Calculated properties

| compound | symmetry | system | theory | remark | result |
|---|---|---|---|---|---|
| W2SSe3 | Pmn21 | -2.25% biaxial strain in the (001) plane, other dimensions held | PBE+D3(BJ) | doubtful | conduction-band effective mass 0.39 mₑ |
| orthorhombic Ga8PAs6Sb | No. 25 | - | GGA-PBE | - | calculated electronic band gap 0.42 eV |